First-principles data

At the r2SCAN meta-GGA level, a neutral H interstitial in CaLa2Ru (C2/m) (24-atom cell) shows a density of states within about 0.4 eV of the Fermi level of 0.744 states/eV per atom.

At the r2SCAN meta-GGA level, Cr substituting for Fe in Fe2AlGe (Fm-3m) (1 in 16) (remark: doubtful: the cells may be in different spin or electronic states, so their differences needn't come from the stated change) shows a density of states within about 0.4 eV of the Fermi level of 0.688 states/eV per atom, a spin polarisation near the Fermi level of -3.28 %, a net spin moment of the cell of 3.205 μB and a largest spin moment on one atom of 3.192 μB.

According to r2SCAN meta-GGA, a neutral Nb-on-Ti antisite in TiHf4NbC6 (P3m1) (48-atom cell) has a density of states within about 0.4 eV of the Fermi level of 0.190 states/eV per atom.

According to DFT (PBEsol), Ta3Ru2Al (P4/mmm) has a density of states within about 0.4 eV of the Fermi level of 0.735 states/eV per atom.